trigonal Ra₃In₂UO₉ (radium indium uranium oxide) (P3̄m1) / r²SCAN / average volume per atom: 15.9 Å³/atom
triclinic LaSe₂F (P1̄) / r²SCAN / average volume per atom: 23.9 Å³/atom
tetragonal intermetallic YMg₈Ni₄ (I4/mmm) / r²SCAN / average volume per atom: 17.4 Å³/atom
triclinic C₂₂H₂₄CuN₄O₄ (P1̄) / r2SCAN+rVV10 / average volume per atom: 9.1 Å³/atom
Rb3Lu(AsO4)2 (P-3m1) / r²SCAN / average volume per atom: 17.0 Å³/atom
triclinic intermetallic MnAu₄Ga (P1̄) / r²SCAN / average volume per atom: 17.0 Å³/atom
tetragonal Ag₅CuCl₈ (silver copper chloride) (I4̄) / r2SCAN+rVV10 / average volume per atom: 22.1 Å³/atom
monoclinic Cs₂CrPu₂Se₆ (cesium chromium plutonium selenide) (C2/m) / r2SCAN+rVV10 / average volume per atom: 32.6 Å³/atom